Computed values

Task: estimate the LAK result for CuFeInTi (#216) (remark: not the ground state; doubtful).
Answer: magnetic moment per atom 0.37 Bohr magnetons per atom